First-principles data

| Crystal | Symmetry | Functional | Remark | ρ(300 K) [μΩ·cm] | experimental value |
|---|---|---|---|---|---|
| trigonal Zr-Ni-Cu-Al compound ZrNiCuAl | P3̄m1 | DFT (r2SCAN) | - | 29.2 | - |
| cubic zirconium arsenide (Zr₃As) | Pm3̄n | DFT-PBEsol | doubtful | 102.4 | - |
| tetragonal C₂N₂TaTi₃ | I4/mmm | DFT-PBEsol | - | 17.5 | - |
| orthorhombic zirconium silicide (ZrSi) | Cmcm | DFT (r2SCAN) | - | 21.4 | ZrSi (phase not stated): resistivity 49 μΩ cm (298 K) |